Formula; Symmetry; System; Method; Volume [Å³ per atom]
In2AlRhS6; R3; -; r2SCANh; 19
TiH (titanium monohydride); I-4m2; -; DFT (PBEsol); 9
FeOF (iron oxyfluoride); P213; -; r2SCAN+U; 10
Cr3FeB2; Fdd2; spin-paired calculation; DFT (PBE); 9
RbCuAlF6; P4mm; -; r2SCAN meta-GGA; 14
AgAuS; Fddd; -; r2SCAN+rVV10; 20
NH4P; P-1; -; r2SCAN+D4; 11
Ca3Fe2O5Cl2; I4/mmm; -; r2SCAN meta-GGA; 14
LiAsTeS; Cm; -; r2SCAN+D4; 23
Ag3TaS4; P-43m; -; r2SCAN+rVV10; 27
Ba2RhSb2; Ibam; -; r2SCAN+rVV10; 35
Ca3Mn5O12; R3; -; r2SCAN meta-GGA; 10
LiMnRhO4; Imma; -; r2SCAN meta-GGA; 10
Pb2Fe4Cr2O11; R3; -; r2SCAN+U; 14
TlAsO3; R-3; -; r2SCAN meta-GGA; 17
NaBTeO5; Cc; -; r2SCAN meta-GGA; 10